ωB97X-D3(BJ) run on gaseous CH2=CF⁺, singlet, cation of: 1-fluorovinyl radical finished: C–F bond length = 1.210 angstrom, C–C distance = 1.263 angstrom, C–H bond length = 1.095 angstrom
ωB97X-D3(BJ) run on gaseous CF3SH⁺, doublet, cation of: trifluoromethanethiol finished: C–F bond length = 1.300 angstrom, C-S internuclear distance = 1.931 angstrom, S-H internuclear distance = 1.357 angstrom
ωB97X-D3(BJ) run on gaseous CF3NO⁺, doublet, cation of: trifluoronitrosomethane finished: C–F bond length = 1.266 angstrom, C-N internuclear distance = 2.035 angstrom, N-O internuclear distance = 1.110 angstrom